First-principles data

crystal & symmetry & system & theory & remark & magnetization M [Bohr magnetons per atom] \\
\hline
Gd$_3$SbO$_3$ & C2/m, No. 12 & at 5 GPa & r²SCAN & not the ground state & 3.00 \\